crystal  symmetry  system  functional  remark  result
W2MnS4Se2  P3m1  -  optB88-vdW  not the ground state; doubtful: it includes the strain energy of another functional's geometry  formation enthalpy -0.75 eV/atom
Y-Ir-Zn compound Y3Ir2Zn  P4/mmm  -  PBEsol  doubtful: the k-mesh, or the interpolation on it, may be too coarse  phonon-limited basal-plane resistivity at room temperature 13.67 micro-ohm cm; phonon-induced electrical resistivity in the c direction at room temperature 32.53 micro-ohm cm
cesium zinc thallium fluoride CsZnTlF4  I4mm  +3% uniaxial strain parallel to [001]  LDA  without LO-TO splitting  top zone-centre optical mode 398 cm^-1
La2AuCu  Pm  -  PBEsol  -  computed E_g 0.00 eV